DFT results

A (010)-oriented film of Sc₃RhGaAl₂Sn₂ (~12 Å thick ({10-10} of the parent hexagonal lattice), outermost Sc replaced by Hf) was studied in GGA-PBEsol, where its vacuum work function equals 3.90 eV.
Within r2SCAN meta-GGA, the (110) surface of PdAu₃In (#63) (film thickness 8.0 Å) is found to have a vacuum work function of 4.73 eV.